Formula & System & Functional & Zero point energy EZP [kJ/mol] & CN(Mo) \\
\hline
aqueous [MoO3Cl]⁻ ion & tetrahedral shape, 2S + 1 = 1 & B3LYP-D4/C-PCM with no outer waters & 25.9 & 4 \\